Calculated properties

Si(CH₃)₂(NH₂)-NHSiH₃ + NH₄⁺/F⁻ (aqueous Si–N cleavage, SiCN cluster model), 3 further explicit waters, etchant at 1 mol/L, its parts already together, an alternative to the lowest path found, associative path
functional: LC-ωPBE-D3(BJ)/SMD//B3LYP-D4
remark: this method missed its lab check; ωB97M-V's Si-N barriers are far below those from measured etch rates
Gibbs energy barrier at 25 °C (largest rise from the reactants or any minimum reached first): 83.9 kJ/mol

HF-induced splitting of Cd(OH)(H₂O)₂-SeH (CdSe model cluster) at its Cd–Se bond under aqueous conditions, 3 further explicit waters, etchant at 1 mol/L, an alternative to the lowest path found, direct path with no adduct
functional: r²SCAN-D4/SMD//B3LYP-D4
remark: this method missed its lab check; the metal has fewer neighbors than in many solids, so may react far more easily than its film; the metal may hold too few waters; ωB97M-V's barriers on metals are below measured ones
Gibbs energy barrier at 25 °C (largest rise from the reactants or any minimum reached first): 61.8 kJ/mol

SiGe etching by aqueous HF₂⁻ plus NH₄⁺ (cluster SiH(OH)₂-GeH₃, Si-Ge bond broken), 3 further explicit waters, etchant at 1 mol/L, its parts already together, associative path
functional: ωB97M-V/SMD//B3LYP-D4
remark: this method missed its lab check; ωB97M-V's barriers for Ge and SiGe are far above those from measured etch rates
Gibbs energy barrier at 25 °C (largest rise from the reactants or any minimum reached first): 52.6 kJ/mol
log10 of the Eyring rate per bond in s⁻¹ (25 °C, 1 mol/L of preassociated etchant): 3.6

Si-Ge bond breaking by HF(aq) plus H₃O⁺(aq) in SiGe modeled as a SiH₂(GeH₃)-GeH₃ cluster, 3 further explicit waters, etchant at 1 mol/L, its parts already together, an alternative to the lowest path found, associative path
functional: ωB97M-V/C-PCM//B3LYP-D4
remark: this method missed its lab check; rough, as a constrained structure stands in for a saddle; ωB97M-V's barriers for Ge and SiGe are far above those from measured etch rates
Gibbs energy barrier at 25 °C (largest rise from the reactants or any minimum reached first): 173.6 kJ/mol

the aqueous cleavage of the Si-Si bond of Si(OH)3-SiH2PH2 (a cluster model of phosphorus-doped silicon) by F⁻, 3 further explicit waters, etchant at 1 mol/L, associative path
functional: ωB97M-V/C-PCM//B3LYP-D4
remark: this method missed its lab check
Gibbs energy barrier at 25 °C (largest rise from the reactants or any minimum reached first): 33.3 kJ/mol
log10 of the Eyring rate per bond in s⁻¹ (25 °C, 1 mol/L of etchant): 7.0

breaking of the Si-O bond in SiF₃-OAl(OH)₃⁻ by H₃PO₄ in aqueous solution, with the anion as a cluster model of a silicate of Al, 3 further explicit waters, etchant at 1 mol/L, associative path
functional: ωB97M-V/C-PCM//B3LYP-D4
remark: this method missed its lab check; the metal has fewer neighbors than in many solids, so may react far more easily than its film; the metal may hold too few waters; forms with a further bridge, which can be much lower, were left out
Gibbs energy barrier at 25 °C (largest rise from the reactants or any minimum reached first): 45.6 kJ/mol
log10 of the Eyring rate per bond in s⁻¹ (25 °C, 1 mol/L of etchant): 4.8

Si-O bond breaking by HF(aq) plus H₃O⁺(aq) in SiO₂ modeled as a Si(OH)₃-OSi(OH)₂F cluster, 3 further explicit waters, etchant at 1 mol/L, its parts already together, associative path
functional: ωB97M-V/SMD//B3LYP-D4
remark: this method missed its lab check; a lower path may exist
Gibbs energy barrier at 25 °C (largest rise from the reactants or any minimum reached first): 59.9 kJ/mol
log10 of the Eyring rate per bond in s⁻¹ (25 °C, 1 mol/L of preassociated etchant): 2.3

silicon nitride wet-etch step in which aqueous H₃O⁺ breaks the Si-N bond of the model cluster Si(NH₂)₂(OH)-NHSiH₃ by acid hydrolysis, 1 further explicit water, etchant at 1 mol/L, an alternative to the lowest path found, associative path
functional: ωB97M-V/C-PCM//B3LYP-D4
remark: this method missed its lab check; with so few waters the barrier may be far off; ωB97M-V's Si-N barriers are far below those from measured etch rates
Gibbs energy barrier at 25 °C (largest rise from the reactants or any minimum reached first): 110.4 kJ/mol